formula; space group; system; expt.; theory; remark; result
tetragonal Ga5NiMg; P4/mmm, no. 123; -; -; DFT-PBEsol; -; "crystal density 6.315 g/cm^3; mean nearest-neighbour distance 2.576 Å; unit-cell edge length a 4.136 Å; length of lattice vector c 6.633 Å; mean bond length between the Mg site and its 14 nearest neighbours 2.948 Å"
Tl2Se; P-3m1; -; Tl2Se (tetragonal, P4/n): density 9.05 g/cm³; DFT-r2SCAN; -; "crystal density 8.129 g/cm^3; mean nearest-neighbour distance 3.051 Å; unit-cell edge length a 4.453 Å; mean bond length between the Tl site and its 6 nearest neighbours 3.324 Å"
Sc4AuHgC2; P-6m2; -; -; DFT-r2SCAN; -; "crystal density 7.164 g/cm^3; mean nearest-neighbour distance 2.473 Å; unit-cell edge length a 3.386 Å; length of lattice vector c 14.04 Å; mean bond length between the Sc site and its 3 nearest neighbours 2.304 Å"
monoclinic HgCu2SiSeTe3; Cm, no. 8; -; -; DFT-r2SCAN; -; "crystal density 6.376 g/cm^3; mean nearest-neighbour distance 2.494 Å; unit-cell edge length a 8.560 Å; length of lattice vector b 8.587 Å; length of lattice vector c 7.162 Å; interaxial angle β in the conventional cell 126.0 degrees"
orthorhombic PtSiCSn; Pmm2, no. 25; -; -; DFT-r2SCAN; -; "crystal density 8.548 g/cm^3; mean nearest-neighbour distance 2.162 Å; unit-cell edge length a 3.333 Å; length of lattice vector b 3.530 Å; length of lattice vector c 11.69 Å; mean bond length between the Pt site and its 8 nearest neighbours 2.923 Å"
orthorhombic Ag3RbI6; Cmmm, no. 65; -; -; DFT-r2SCAN; -; "crystal density 5.125 g/cm^3; mean nearest-neighbour distance 2.880 Å; unit-cell edge length a 10.46 Å; length of lattice vector b 15.59 Å; length of lattice vector c 4.653 Å; average distance from the I site to its first coordination shell 2.954 Å"
orthorhombic SnAuBa; Pnma, no. 62; -; -; DFT-PBEsol; -; "crystal density 9.112 g/cm^3; mean nearest-neighbour distance 3.013 Å; unit-cell edge length a 8.259 Å; length of lattice vector b 4.979 Å; length of lattice vector c 8.031 Å; minimum distance from Au to any other atom 2.851 Å"
orthorhombic MoTaN2; Pmm2, no. 25; Pmm2-ordered, unlike-pair fraction 33%; -; DFT-r2SCAN; -; "crystal density 12.13 g/cm^3; mean nearest-neighbour distance 2.192 Å; unit-cell edge length a 2.864 Å; length of lattice vector b 2.900 Å; length of lattice vector c 15.07 Å"
trigonal Hg2SrP2; P-3m1, no. 164; -; -; DFT-r2SCAN; -; "crystal density 7.507 g/cm^3; mean nearest-neighbour distance 2.712 Å; unit-cell edge length a 4.373 Å; length of lattice vector c 7.358 Å; mean bond length between the Sr site and its 12 nearest neighbours 3.353 Å"
CdO; Fm-3m; +1% biaxial strain in the (110) plane; unstrained CdO (rock-salt, Fm-3m): density 8.15 g/cm³; DFT-r2SCAN; -; "crystal density 8.104 g/cm^3; mean nearest-neighbour distance 2.353 Å; minimum distance from O to its nearest neighbors 2.353 Å; maximum first-shell bond length around oxygen 2.377 Å; ε⊥ (normal to the (110) plane) -1.005 %"
tetragonal GeSb2S4; I-4m2, no. 119; -; -; DFT-r2SCAN; -; "crystal density 4.572 g/cm^3; mean nearest-neighbour distance 2.701 Å; unit-cell edge length a 5.461 Å; length of lattice vector c 10.82 Å; average distance from the S site to its first coordination shell 2.722 Å"
tetragonal ZnIrY2; P4/mmm, no. 123; -; -; DFT-r2SCAN; -; "crystal density 8.501 g/cm^3; mean nearest-neighbour distance 2.995 Å; unit-cell edge length a 3.498 Å; length of lattice vector c 6.953 Å; mean bond length between the Ir site and its 8 nearest neighbours 2.967 Å"
rhombohedral Ga3Ra2BaSi3H3; R3, no. 146; -; -; DFT-r2SCAN; -; "crystal density 5.659 g/cm^3; mean nearest-neighbour distance 2.143 Å; unit-cell edge length a 7.456 Å; length of lattice vector c 16.20 Å; average distance from the Ga site to its first coordination shell 1.729 Å"
C15 Ni2La; -; -; a = 7.387 Å (MgCu2 type); DFT-r2SCAN; -; "crystal density 8.717 g/cm^3; mean nearest-neighbour distance 2.733 Å; unit-cell edge length a 7.310 Å; mean bond length between the La site and its 16 nearest neighbours 3.064 Å"
orthorhombic TiNb3N3; Immm, no. 71; -; -; DFT-r2SCAN; -; "crystal density 7.531 g/cm^3; mean nearest-neighbour distance 2.129 Å; unit-cell edge length a 4.361 Å; length of lattice vector b 4.392 Å; length of lattice vector c 8.488 Å; mean bond length between the Ti site and its 4 nearest neighbours 2.123 Å"
monoclinic Sc3SiSe2; C2/m, no. 12; Immm-ordered; -; DFT-r2SCAN; -; "crystal density 4.316 g/cm^3; mean nearest-neighbour distance 2.694 Å"
tetragonal AlFe3Mn2; P4/mmm, no. 123; -; -; DFT-PBEsol; -; "crystal density 7.653 g/cm^3; mean nearest-neighbour distance 2.404 Å; unit-cell edge length a 2.795 Å; length of lattice vector c 8.453 Å; mean bond length between the Mn site and its 14 nearest neighbours 2.574 Å"
KGeO2H; Cmcm; -; -; DFT-r2SCAN; -; "crystal density 2.863 g/cm^3; mean nearest-neighbour distance 1.845 Å; unit-cell edge length a 6.692 Å; length of lattice vector b 7.203 Å; length of lattice vector c 6.966 Å; mean bond length between the Ge site and its 3 nearest neighbours 1.630 Å"
α-carbon monoxide; P213, no. 198; -1.2% axial strain in the [001] direction; unstrained CO (α, P213): density 1.028 g/cm³ (21 K); HSE06+D3; doubtful: the cell may not be fully relaxed; crystal density 1.030 g/cm^3
NbNi2; P63/mmc; -; -; DFT-r2SCAN; -; "crystal density 9.184 g/cm^3; mean nearest-neighbour distance 2.484 Å; unit-cell edge length a 4.761 Å; length of lattice vector c 7.748 Å; mean bond length between the Ni site and its 6 nearest neighbours 2.382 Å"
triclinic AlPO2Se2; P1, no. 1; -; -; DFT-HSE06; -; "crystal density 3.163 g/cm^3; mean nearest-neighbour distance 1.794 Å; unit-cell edge length a 5.161 Å; length of lattice vector b 5.653 Å; length of lattice vector c 5.728 Å; mean bond length between the O site and its 2 nearest neighbours 1.649 Å"
Hg4Se3S; P-43m; -; -; DFT-PBEsol; -; "crystal density 7.916 g/cm^3; mean nearest-neighbour distance 2.600 Å; unit-cell edge length a 6.080 Å; mean bond length between the Hg site and its 4 nearest neighbours 2.633 Å"
orthorhombic LiAuS; Cmcm, no. 63; -; -; DFT-PBEsol; -; "crystal density 6.874 g/cm^3; mean nearest-neighbour distance 2.353 Å; unit-cell edge length a 4.693 Å; length of lattice vector b 6.441 Å; length of lattice vector c 7.543 Å; mean bond length between the Li site and its 3 nearest neighbours 2.471 Å"
tetragonal Ag4FeHf5; P4/mmm, no. 123; -; -; DFT-PBEsol; -; "crystal density 12.67 g/cm^3; mean nearest-neighbour distance 2.868 Å; unit-cell edge length a 3.056 Å; length of lattice vector c 19.36 Å; average distance from the Hf site to its first coordination shell 3.058 Å"
orthorhombic SnWTi2; Cmcm, no. 63; -; -; DFT-r2SCAN; -; "crystal density 9.635 g/cm^3; mean nearest-neighbour distance 2.739 Å; unit-cell edge length a 6.302 Å; length of lattice vector b 9.488 Å; length of lattice vector c 4.592 Å; mean bond length between the W site and its 14 nearest neighbours 2.980 Å"
trigonal Ti2SnS2Se4; P3m1, no. 156; -; -; r²SCAN+rVV10; -; "crystal density 4.850 g/cm^3; mean nearest-neighbour distance 2.549 Å; unit-cell edge length a 3.602 Å; length of lattice vector c 18.12 Å; mean bond length between the Ti site and its 6 nearest neighbours 2.541 Å"
tetragonal HoAgRb2F6; I4/m, no. 87; -; -; DFT-PBEsol; -; "crystal density 5.105 g/cm^3; mean nearest-neighbour distance 2.327 Å; unit-cell edge length a 6.282 Å; length of lattice vector c 9.193 Å; mean bond length between the Ag site and its 6 nearest neighbours 2.412 Å"
triclinic Al2Tl4MgCa2; P-1, no. 2; P-1-ordered, unlike-pair fraction 33%; -; DFT-PBEsol; -; "crystal density 7.266 g/cm^3; mean nearest-neighbour distance 2.925 Å; unit-cell edge length a 6.117 Å; length of lattice vector b 8.522 Å; length of lattice vector c 9.288 Å"
CdSiAs2; Amm2; -; CdSiAs2 (chalcopyrite, I-42d): density 5.117 g/cm³ (X-ray); DFT-PBEsol; -; "crystal density 4.931 g/cm^3; mean nearest-neighbour distance 2.426 Å; unit-cell edge length a 8.202 Å; length of lattice vector b 8.138 Å; length of lattice vector c 11.72 Å"
tetragonal MnGe4Te5; I4, no. 79; -; -; DFT-PBEsol; not the ground state; "crystal density 6.486 g/cm^3; mean nearest-neighbour distance 2.844 Å; unit-cell edge length a 9.260 Å; length of lattice vector c 5.872 Å; mean bond length between the Te site and its 6 nearest neighbours 2.933 Å"
orthorhombic Hg3Ni6V2Ta; Cmmm, no. 65; -; -; DFT-r2SCAN; -; "crystal density 12.20 g/cm^3; mean nearest-neighbour distance 2.519 Å; unit-cell edge length a 4.305 Å; length of lattice vector b 12.90 Å; length of lattice vector c 6.062 Å; mean bond length between the Hg site and its 12 nearest neighbours 2.872 Å"
rhombohedral AuNiRh2Mg4; R-3m, no. 166; -; -; DFT-r2SCAN; -; "crystal density 7.782 g/cm^3; mean nearest-neighbour distance 2.629 Å; unit-cell edge length a 4.383 Å; length of lattice vector c 21.50 Å; mean bond length between the Ni site and its 8 nearest neighbours 2.649 Å"